First-principles data

PBEsol on rescaled r²SCAN geometries gives the bound P–vacancy pair, with the vacancy on the Ni site, in Ni2Al3 (#164) (remark: not checked against measurements) a common logarithm of the vacancy content per matrix atom that puts half of the P in P–vacancy complexes at 100 °C of -11.7, a common logarithm of the vacancy content per matrix atom that puts half of the P in P–vacancy complexes at 400 °C of -6.7 and a common logarithm of the vacancy content per matrix atom that puts half of the P in P–vacancy complexes at 800 °C of -4.3.
r²SCAN+rVV10 on rescaled r²SCAN geometries predicts that the bound P–vacancy pair, with the vacancy on the Pt site, in PtAl2 (platinum dialuminide) (#225) (remark: not checked against measurements; the lowest interstitial has a host atom off its site, which may take a high barrier to reach; in the undisturbed crystal it would dissolve less, bind to vacancies much more strongly and perhaps move faster) has a common logarithm of the vacancy content per matrix atom that puts half of the P in P–vacancy complexes at 100 °C of -35.7, a common logarithm of the vacancy content per matrix atom that puts half of the P in P–vacancy complexes at 400 °C of -19.6 and a common logarithm of the vacancy content per matrix atom that puts half of the P in P–vacancy complexes at 800 °C of -12.2.